Computed values

With r2SCAN+rVV10, we obtain for the band of the rock of CH3 bonded to Si (mixed with the antisymmetric Si-C stretch of CH3 bonded to Si; the 2nd highest in wavenumber of 3 such; 2 modes per cell) at the reacting site after the step SiMe3(NMe2) → SiMe3* + NMe2* on siloxane-terminated α-quartz SiO2(0001) (cell area 1.4 nm²) (remark: the product may have lower forms) a participation of the named motion in the band of 59 %.